r2SCAN ΔSCF on r2SCAN+rVV10 geometries run on hydroxylated α-cristobalite SiO₂(101) (single silanols, 4.9 OH/nm²), O atom (in C2H7O2Si; bonded to H and O; accepting an H bond from O, donating an H bond to O) of the adsorbed product of the step O-SiMe2(NMe2)* + H2O2 → O-SiMe2(OOH)* + HNMe2 (earlier: SiMe2(NMe2)2 binds at O-H and loses NMe2 as HNMe2), coverage = 0.61/nm2 (remark: its lab check passed, but had no case like this; the product may have lower forms; less sure, as electrons probably drifted into a level that the hole pulls down) finished: E_B(O 1s) (adsorbate-free surface E_vac = 0, calibrated to one experimental line) = 539.28 eV, O 1s relative binding energy (substrate line set to zero) = 1.31 eV, relaxation contribution to the O 1s chemical shift with respect to the substrate peak = -0.05 eV
r2SCAN ΔSCF on r2SCAN+rVV10 geometries run on (1̄11)-oriented monoclinic HfO₂ after surface hydroxylation (2.3 × 10¹⁴ terminal and 2.3 × 10¹⁴ bridging OH groups/cm²), surface O atom (bonded to 3 Hf, and to Si of the adsorbate; 1.3 Å below the adsorbate-free surface's top heavy atom) beside the adsorbed product of the step O-H* + SiPh(OMe)3 → O-SiPh(OMe)2* + MeOH, coverage = 0.76/nm2 (remark: its lab check passed, but had no case like this; the product may have lower forms) finished: E_B(O 1s) (adsorbate-free surface E_vac = 0, calibrated to one experimental line) = 535.56 eV, O 1s relative binding energy (substrate line set to zero) = 0.36 eV, initial-state part of BE(O 1s) − BE(substrate O 1s) = -0.04 eV, relaxation contribution to the O 1s chemical shift with respect to the substrate peak = 0.40 eV